First-principles data

crystal & case & functional & transition-state Bader charge of the reacting Zr atom [e] & transition-state Bader charge of the reacting O atom [e] & transition-state Bader charge of the reacting N atom [e] & transition-state Bader charge of the reacting H atom [e] \\
\hline
hydroxylated ZrO₂(1̄11) in the monoclinic phase, with 4.5 bridging OH/nm² & reaction aniline → NHPh* + H* (by N-H scission), 1.33 nm² surface unit cell & r2SCAN+rVV10 & 2.68 & -1.26 & -1.28 & 0.59 \\